Crystal & Symmetry & System & Functional & Remark & Result \\
\hline
threefold-coordinated Si atom bonded to two Si and one O, close to the interface of HfO2/SiO2 on Si(001) & - & 0.5 Å into the Si from interface 4, the lower (001) face of Si against SiO2, total charge 0, reaction: Si-H + H2O → Si-OH + H2 & HISS & one path at one site in one model; the products have a lower arrangement; not checked against measurements & ETS − EFS 1.53 eV \\
ring cleavage of surface-bound cyclo[C(CHC)CCCHCH] to give the open-chain species CCHCHC(C)CHC* on Ru(0001) & - & - & harmonic transition-state theory on optB88-vdW//rev-vdW-DF2 & the same calculation in rev-vdW-DF2 missed its lab check on barriers & log10 k_fwd (s⁻¹) at 200 °C 10.9; log10 k_fwd (s⁻¹) at 300 °C 11.5; log10 k_fwd (s⁻¹) at 400 °C 11.9; log10 of the reverse rate coefficient in s⁻¹ at 300 °C 3.7 \\
amorphous 5:1:3 indium-gallium-zinc oxide & - & In atom (bonded to 5 O; 3.98 Å from the defect) at interstitial H (charge +1; as a hydroxyl; nearest metals Zn at 2.4 Å, In at 2.7 Å, Ga at 2.8 Å, In at 2.8 Å and Zn at 3.0 Å) & LAK on r²SCAN geometries & such values missed their lab check, which had only other elements; a learned potential made the glass & ¹¹⁵In C_Q 271 MHz \\
ZrAl3 & I4/mmm & (101) surface, outer planes as cut: Al/Al/Al/Al at depths of 0.0/0.5/1.0/1.5 Å, number 2 by rising energy of 2 such terminations, which differ deeper down, axes: 4.0 × 4.0 × 17.3 Å & r²SCAN+rVV10//rev-vdW-DF2 & not checked against measurements & specific surface energy (at mid-range chemical potentials) 1.92 J/m^2 \\
amorphous In-Ga-Zn oxide (In:Ga:Zn = 3:1:2) & - & O atom (neighbours Ga at 1.89 Å (which has 4 O), In at 2.19 Å (4 O), In at 2.20 Å (6 O), In at 2.57 Å (5 O); 3.39 Å from the defect) at an O vacancy (charge +1; the missing O was bonded to 1 In, 1 Ga and 2 Zn; nearest metals Ga at 1.8 Å, In at 2.0 Å, Zn at 2.6 Å, Zn at 2.8 Å and Zn at 2.9 Å) & LAK on r²SCAN geometries & a learned potential made the glass; the structure isn't a minimum in HSE06; this form is never the stable one in HSE06 & integrated s spin density within the atom's PAW sphere 0.005 electrons; p-orbital spin population in the atom's PAW sphere 0.061 electrons \\
a free-standing (100) film of 7 cation layers cut from tetragonal (P42/nmc) HfO2 & - & indexed on a 3.6 × 3.6 × 5.2 Å cell, bare & HSE06 on r²SCAN+rVV10 geometries & not checked against measurements; the k-mesh can miss a band edge & VBM depth below the mean vacuum level of the two faces 6.34 eV; average electron affinity (EA) of the top and bottom surfaces 1.35 eV; calculated electronic band gap (counting any surface states) 4.99 eV \\
Mo (110), bare & - & reaction [O]* + Mo(NMe2)4 → NMe2* + [O]Mo(NMe2)3 (Mo(NMe2)4 = tetrakis(dimethylamido)molybdenum) at a full inhibitor layer of acetic acid (bound by AcOH → C2H3O* + O* + ½ H2; 3.9 per nm²), 1.54 nm² periodic slab, gas held at 10 Pa & transition-state theory on r²SCAN+rVV10 & not checked against measurements; from a constrained structure, not a true saddle; the adsorbed precursor is ionized, so this holds only at about one per cell; the true top may be higher; with estimated vibrations & log10 of the net rate per site in s⁻¹ at 150 °C, for this reaction in the absence of competing ones -12.0; log10 of the net rate per site in s⁻¹ at 250 °C, for this reaction in the absence of competing ones -10.8; log10 of the net rate per site in s⁻¹ at 350 °C, for this reaction in the absence of competing ones -9.9 \\
Ga-doped antipolar orthorhombic Pbca Hf0.5Zr0.5O2 with 12.5% Ga on the cation sites and 3.12% charge-compensating O vacancies on the O sites & - & fully relaxed Hf14Zr14Ga4O62 supercell, one special quasi-random structure & DFT-PBEsol & not checked against measurements & shortest edge length of the pseudo-cubic unit cell 4.994 Å; intermediate pseudocubic lattice parameter 5.044 Å; long-axis lattice parameter of the pseudocubic cell 5.191 Å \\
gas-phase reaction Hf(NiPr2)(OMe)3 → HfH(OMe)3 + iPrN=CMe2 & - & - & ωB97M(2)//PBE0-D3(BJ) & not checked against measurements & reaction enthalpy ΔHr at T = 298 K 167.6 kJ mol⁻¹ \\
amorphous Al2O3 surface bearing 7.2 OH groups per nm² & - & MoO2Cl2 adsorbed on a full inhibitor layer of chlorotrimethylsilane (bound by SiMe3Cl + H* → SiC3H9* + HCl; 2.7 per nm²), less one molecule per cell,, supercell area of 1.11 nm² & optB88-vdW//r²SCAN+rVV10 & not checked against measurements; one patch of a glass that a learned potential made; the slab has a lower form & molecular adsorption energy (negative if bound) -1.17 eV \\
Si0.5Ge0.5(100)-(2×1) with its dimer atoms each bearing one F & - & etch step F2(g) → F (on a further Si and a further Ge) + F (on its neighbour Ge), with the surface's Si-Ge parted (the first reaction of F2 near the Ge-Ge back bond of (*Ge)2(*SiF)GeF), cell area 1.22 nm² & rev-vdW-DF2//r²SCAN+rVV10 & not checked against measurements; one random arrangement of the alloy & adsorption energy of the reactant in the initial state, negative when bound -0.19 eV; ΔE_rxn (separated reactants → product) -4.86 eV \\
short-circuited capacitor of tetragonal P4mm BaTiO3(001) with Rh-terminated RhAl(001) electrodes & - & 16 cation planes thick, ending in TiO2 below and BaO above, CsCl-type RhAl strained to fit the film, abrupt single-domain model, polarized toward the top interface, at the interface that the polarization points toward & r²SCAN+rVV10 & not checked against measurements; the electrode is strained by up to 5.7% & surface density of contacts between the film's Ba and the electrode's Rh 31.8 per nm²; d_min(Ba_film–Rh_electrode) 3.05 Å; mean separation of film Ba and electrode Rh atoms in contact across the interface 3.89 Å \\
diamond-cubic Ge & Fd-3m & Pt on Ge's site, neutral, 1e20 defects/cm³ & r²SCAN + T-matrix and Boltzmann transport & this method missed its lab check; rough, as its electronic state depends on the k-points & κL reduction at 300 K 72 %; 300 K thermal resistivity rise due to defects 43 m K/kW \\
cristobalite-like GeSe2 & I-42d & vanadium substitutional on germanium & DD-RSH-CAM & - & shortest V–Se bond length, q = 0 2.33 Å; off-center displacement of V (charge state 0) 0.01 Å; shortest V–Se bond length, q = -1 2.43 Å; off-center displacement of V (charge state -1) 0.01 Å; shortest V–Se bond length, q = -2 2.54 Å; off-center displacement of V (charge state -2) 0.26 Å \\
wurtzite ZnO with In on 4.17% of the cation sites and compensating vacancies on 2.08% of the cation sites & - & stress-free, one quasi-random Zn45In2O48 cell & DFT-HSE06 & this method missed its lab check & calculated electronic band gap (counting any defect levels) 2.11 eV \\
monoclinic As2Te3 & - & antimony substitutional on tellurium (Sb_Te), 4i lattice site bonded to 3 As, mean bond length 2.82 Å, formation energies referenced to the elements in their standard phases & r²SCAN+rVV10 with HSE06 band edges & not checked against measurements & formation energy ΔEf with the Fermi level at the center of the bandgap 0.47 eV; lowest-formation-energy charge state at midgap -1 e \\